Computed values

Q: What does HSE06 give for B2 LaIn?
A: The density of electronic states g(E) within roughly 0.4 eV on either side of the Fermi level is 0.424 states/eV per atom.